Calculated properties

r2SCAN+U predicts that Tl2PbVO4 [P21/m] has a computed minimum direct energy gap of 0.75 eV and a computed SOC-corrected band gap of 0.70 eV.
DFT-HSE06 predicts that Cu4CdZnO8 [F-43m] has a computed minimum direct energy gap of 1.95 eV.